{"formula": "cubic RhNb₃", "sg": "Pm-3n", "case": "Nb-site Sc, 1 in every 24 substituted", "xc": "r²SCAN", "density of states within about 0.4 eV of the Fermi level [states/eV per atom]": 0.768}
{"formula": "monoclinic PdPt₇Ge₂Si₆", "sg": "Pm", "case": "neutral Pt vacancy (site 3 of 7), 32 atoms/cell", "xc": "PBEsol", "density of states within about 0.4 eV of the Fermi level [states/eV per atom]": 0.249}
{"formula": "trigonal Bi₄Pt₃Te₂", "sg": "P31m", "xc": "vdW-DF3-opt1", "density of states within about 0.4 eV of the Fermi level [states/eV per atom]": 0.463}
{"formula": "hexagonal Al₃Au₇", "sg": "P6₃mc", "case": "Al-site In, 1 in every 12 substituted", "xc": "PBEsol", "density of states within about 0.4 eV of the Fermi level [states/eV per atom]": 0.280}
{"formula": "AsP3", "sg": "R3m", "xc": "LDA", "density of states within about 0.4 eV of the Fermi level [states/eV per atom]": 0.207}
{"formula": "cubic SnNbTi₂", "sg": "Fm-3m", "case": "Sn-site In, 1 in every 8 substituted", "xc": "r²SCAN+D3(BJ)", "density of states within about 0.4 eV of the Fermi level [states/eV per atom]": 0.731}
{"formula": "trigonal Zn₃CuAu₂Sc₃", "sg": "P31m", "xc": "r²SCAN", "density of states within about 0.4 eV of the Fermi level [states/eV per atom]": 0.628}
{"formula": "tetragonal In₃PtTi₁₂", "sg": "P4/mmm", "case": "neutral In vacancy (site 2 of 2), 32 atoms/cell", "xc": "HSE06", "density of states within about 0.4 eV of the Fermi level [states/eV per atom]": 0.960}
{"formula": "Ag3Cu2Al5", "sg": "Cm", "xc": "SCAN+rVV10", "density of states within about 0.4 eV of the Fermi level [states/eV per atom]": 0.258}
{"formula": "orthorhombic Al₆Mn", "sg": "Cmcm", "case": "Mn-site Pt, 1 in every 6 substituted", "xc": "MGGAC", "density of states within about 0.4 eV of the Fermi level [states/eV per atom]": 0.256}
{"formula": "tetragonal NiPdGe", "sg": "P4/nmm", "case": "Pd-site Al, 1 in every 8 substituted", "xc": "LDA", "density of states within about 0.4 eV of the Fermi level [states/eV per atom]": 0.388}
{"formula": "Ca2Pt3Zn", "sg": "R-3m", "case": "neutral Ca vacancy, 24-atom cell", "xc": "r²SCAN+SOC", "density of states within about 0.4 eV of the Fermi level [states/eV per atom]": 0.391}
{"formula": "orthorhombic Zr₃N₂", "sg": "Immm", "xc": "HSE06", "density of states within about 0.4 eV of the Fermi level [states/eV per atom]": 0.342}
{"formula": "Ir2HgO6", "sg": "P-31m", "xc": "SCAN", "density of states within about 0.4 eV of the Fermi level [states/eV per atom]": 0.615, "spin polarisation near the Fermi level [%]": -2.00, "largest spin moment on one atom [μB]": 0.423}
{"formula": "tetragonal GaPtIrMn", "sg": "I-4m2", "case": "Ir-site Au, 1 in every 8 substituted", "xc": "PBEsol", "density of states within about 0.4 eV of the Fermi level [states/eV per atom]": 0.390, "net spin moment of the cell [μB]": 0.000, "largest spin moment on one atom [μB]": 3.569}
{"formula": "Ni2Ge", "sg": "P63/mmc", "case": "Fe substituting for Ge, 1 in 12", "xc": "r²SCAN", "density of states within about 0.4 eV of the Fermi level [states/eV per atom]": 0.567, "spin polarisation near the Fermi level [%]": -10.23, "net spin moment of the cell [μB]": 5.407, "largest spin moment on one atom [μB]": 3.327}